gaseous InMe2(OAc)⁺, doublet, cation of: (acetato)dimethylindium by ωB97X-D3(BJ) => angle O-In-O 62 degrees